When C on S's site next to Se on S's site in 2H-MoS2 (P63/mmc) (2H polytype, at the measured lattice, charge 0, C3v symmetry, local vibrational mode: the highest of 3, 2-fold degenerate) is calculated with PBEsol, the harmonic frequency ω is 627 1/cm.
We ran RPBE at r2SCAN's lattice on nitrogen at the oxygen position (N(O)) in rocksalt MgO (charge +4, Cs symmetry, local vibrational mode: the highest of 4) (remark: its lab check passed, but had no case like this) and found that its harmonic frequency ω is 922 1/cm.